Task: estimate the HSE06 result for HgCd3GeTe6 in C2.
Answer: calculated E_g (direct) 1.36 eV, calculated band gap with SOC 1.08 eV, crystal density 5.89 g/cm3 and energy relative to the most stable decomposition products 19 meV atom⁻¹

Q: What does HSE06 give for Zn2PN3 in Cmc21?
A: The calculated E_g (direct) is 4.97 eV, the crystal density is 5.38 g/cm3 and the energy relative to the most stable decomposition products is -177 meV atom⁻¹.

Q: What does HSE06 give for ScGeSbTe4 in Pnma?
A: The calculated E_g (direct) is 0.73 eV.

Q: What does r²SCANh give for bismuth titanium oxide (Bi2Ti2O7) in Cc?
A: The calculated E_g (direct) is 3.67 eV, the calculated band gap with SOC is 3.48 eV, the crystal density is 7.33 g/cm3 and the energy relative to the most stable decomposition products is 20 meV atom⁻¹.
In experiments on Bi2Ti2O7 (Fd-3m), the band gap is 3.0 eV.

Task: estimate the HSE06 result for lead titanium oxide (PbTiO3) in R3m.
Answer: calculated E_g (direct) 3.65 eV, calculated band gap with SOC 3.52 eV, crystal density 8.06 g/cm3 and energy relative to the most stable decomposition products 26 meV atom⁻¹
Measurements on PbTiO3 (macedonite, tetragonal, P4mm) find a density of 7.82 g/cm³ (natural mineral).

Task: estimate the HSE06 result for neodymium beryllium oxide (Nd2BeO4) in Pna21 (remark: 4f levels left out).
Answer: calculated E_g (direct) 5.04 eV

Q: What does HSE06 give for barium indium oxide (Ba4In2O7) in Cmcm?
A: The calculated E_g (direct) is 2.97 eV and the calculated band gap with SOC is 2.88 eV.

Task: estimate the r²SCAN result for C in Fd-3m.
Answer: calculated E_g (direct) 5.89 eV
When it is measured, the smallest direct gap is 7.12 eV (diamond, onset of direct absorption, natural diamond, optical absorption).

Task: estimate the r²SCAN+U result for strontium lead copper oxide (SrPbCu4O4) in P2/c.
Answer: calculated E_g (direct) 1.91 eV and calculated band gap with SOC 1.77 eV

Task: estimate the HSE06 result for ScV(BO3)2 in R-3.
Answer: calculated E_g (direct) 3.55 eV

Task: estimate the r²SCAN result for cubic Y2O3.
Answer: calculated E_g (direct) 4.70 eV
As measured, it has a band gap of 5.5 eV.

Task: estimate the HSE06 result for magnesium mercury oxide (MgHgO2) in R-3m.
Answer: calculated E_g (direct) 3.76 eV, calculated band gap with SOC 3.18 eV, crystal density 7.95 g/cm3 and energy relative to the most stable decomposition products 16 meV atom⁻¹

Q: What does HSE06 give for copper tungsten telluride (Cu2WTe4) in I-42m?
A: The calculated E_g (direct) is 1.38 eV.

Q: What does HSE06 give for barium bismuth sulfide (Ba4Bi2S) in Pbam?
A: The calculated E_g (direct) is 0.60 eV.

Task: estimate the HSE06 result for AgCuSc2Te4 in P3m1.
Answer: calculated E_g (direct) 1.62 eV, crystal density 5.74 g/cm3 and energy relative to the most stable decomposition products -1 meV atom⁻¹

Task: estimate the r²SCAN result for KNbO2 in P63/mmc.
Answer: calculated E_g (direct) 1.71 eV and calculated band gap with SOC 1.40 eV

Task: estimate the HSE06 result for indium gallium oxide (In3GaO6) in R3.
Answer: calculated E_g (direct) 3.13 eV, calculated band gap with SOC 3.06 eV, crystal density 7.16 g/cm3 and energy relative to the most stable decomposition products 53 meV atom⁻¹

Q: What does HSE06 give for magnesium aluminum tantalum oxide (Mg2AlTaO6) in R3?
A: The calculated E_g (direct) is 6.42 eV, the crystal density is 5.84 g/cm3 and the energy relative to the most stable decomposition products is 49 meV atom⁻¹.

Task: estimate the PBE0 result for KLa3Lu2Ti2O12 in Pn-3.
Answer: calculated E_g (direct) 5.49 eV, calculated band gap with SOC 5.43 eV, crystal density 6.80 g/cm3 and energy relative to the most stable decomposition products 60 meV atom⁻¹

Task: estimate the HSE06 result for Si11As4 in C2/m.
Answer: calculated E_g (direct) 0.97 eV

Q: What does HSE06 give for CaHf6TiCo6PtSb7As in R3m?
A: The calculated E_g (direct) is 1.37 eV.

Task: estimate the HSE06 result for CaSn2S2 in P-3m1.
Answer: calculated E_g (direct) 0.90 eV

Task: estimate the HSE06 result for Na2Co2GeO6 in C2/m.
Answer: calculated E_g (direct) 4.78 eV

Task: estimate the HSE06 result for KInSb3P in P21/m.
Answer: calculated E_g (direct) 1.03 eV